DFT results

At the r2SCAN and r2SCAN+rVV10 level, hexagonal WSe2 (P6_3mc) (remark: signs depend on the cell's orientation) shows an electronic term of the EO tensor element r33 of -0.61 pm/V, an electronic term of the EO tensor element r51 of -0.07 pm/V and an electronic term of the EO tensor element r13 of -0.03 pm/V.

According to r2SCAN+U, ZnMn2O4 (I41/amd) (at 600 K) has a third- to second-order force ratio F_3/F_2 in percent at classical thermal displacements of 22, a percent 4-phonon contribution to τ⁻¹ of heat-carrying phonons of 11 and a coherences' conductivity κ_C as a percentage of total lattice thermal conductivity of 8.

According to r2SCAN+rVV10, monoclinic Sr6TeSe5 (C2/m) has a centroid of the Sr-projected phonon DOS of 115 cm-1, a centroid of the Te-projected phonon DOS of 101 cm-1 and a centroid of the Se-projected phonon DOS of 120 cm-1.

According to r2SCAN with spin–orbit coupling, electrons in the conduction band of tetragonal Mg2AuGaSe4 (I-42m) has a maximum power factor divided by relaxation time at room temperature of 1.5 ×10¹⁰ W/(m K² s), a maximum power factor divided by relaxation time at 600 K of 4.2 ×10¹⁰ W/(m K² s) and a maximum power factor divided by relaxation time at 900 K of 7.5 ×10¹⁰ W/(m K² s).

According to r2SCAN+U, rhombohedral Sc2TiVO6 (R3) (T = 600 K) has an ω at 50% κ_ph accumulation of 85 cm-1 and an ω at 90% κ_ph accumulation of 217 cm-1.

According to r2SCAN, Cu2MgSiS4 (Pmn21) has a Fröhlich-model mass m* of valence-band holes of 1.3 m_0 and an electron effective mass in the Fröhlich model of 0.28 m_0.

At the HSE06 level, BiCrO3 (C2/c) shows a high-frequency dielectric constant of 6.07, an optical index n of 2.46, a double refraction of 0.067, a reflectivity below the band gap of 0.179 and an electronic polarizability of 8.93 Å³ per formula unit.

At the r2SCAN level, GaAl(PO4)2 (C2) shows an elastic constant C11 of 40.6 GPa, an elastic constant C12 of 9.5 GPa, an elastic constant C13 of 1.3 GPa, an elastic constant C22 of 38.5 GPa, an elastic constant C23 of 0.8 GPa and an elastic constant C33 of 37.3 GPa.